First-principles data

chalcopyrite AgGaS$_2$
functional: hybrid DFT (HSE06)
calculated widest gap near the Fermi level: 2.253 eV
calculated gap between filled and empty levels: 2.253 eV
measured: band gap = 2.73 eV (direct)

Li5CrCl8 [Cmmm], neutral Cl vacancy (next to 5 Li), 28-atom cell
functional: PBEsol+SOC
net spin moment of the cell: 6.998 μB
largest spin moment on one atom: 3.243 μB
largest orbital moment on one atom, in size: 0.029 μB

tetragonal TiGaAl [I4$_1$/amd], Ti$_{\mathrm{Al}}$ (q = 0) center, 24-atom cell
functional: DFT-PBEsol
density of states within about 0.4 eV of the Fermi level: 0.562 states/eV per atom

tetragonal MgPd$_2$Ag [P4/mmm], Vac$_{\mathrm{Ag}}$ (q = 0) center, 32-atom cell
functional: rev-vdW-DF2
density of states within about 0.4 eV of the Fermi level: 0.357 states/eV per atom

rhombohedral Sc$_2$Hf$_2$Zr(10$\bar{1}$1) surface [R$\bar{3}$m], 8.2 Å film
functional: HISS
calculated band gap: 0.00 eV

monoclinic Ni$_8$Ga$_2$Sb [C2/m]
functional: PET-OMat-S (machine-learned potential)
lowest optical phonon at the zone centre (negative if imaginary): 98.67 cm⁻¹

orthorhombic ordered Ga$_{0.6}$Al$_{0.4}$P$_{0.8}$Sb$_{0.2}$(010) surface [Imm2], 7.9 Å film
functional: hybrid DFT (HSE06)
surface energy: 0.78 J/m2

orthorhombic PtBr$_2$I$_2$ [Cmmm], Te$_{\mathrm{I}}$ center, 1 in 10
functional: HSE06+D3
calculated widest gap near the Fermi level: 1.144 eV
calculated gap between filled and empty levels: 1.144 eV
net spin moment of the cell: 1 μB
largest spin moment on one atom: 0.669 μB